Calculated properties

With PET-OMat-S (machine-learned potential), we obtain for β-sodium azide (started as R-3m) a formation energy of -0.20 eV/atom. Measurements on it find a formation enthalpy of 21.7 kJ/mol, or 0.0562 eV/atom (298.15 K). Calculations on TiWSi in #156 with PBEsol yield a formation energy of 0.01 eV/atom.